Q: What does r2SCAN meta-GGA give for NiGe (Pnma) (MnP-type structure, axes b < a < c, in shear on (010) along [100], other stresses relaxed)?
A: The shortest Ni-Ge distance (among the unstrained crystal's neighbours, at the highest stress) is 2.32 Å, the longest Ni-Ge distance (among the unstrained crystal's neighbours, at the highest stress) is 2.79 Å, the shortest Ni-Ni distance (among the unstrained crystal's neighbours, at the highest stress) is 2.7 Å and the longest Ni-Ni distance (among the unstrained crystal's neighbours, at the highest stress) is 2.92 Å.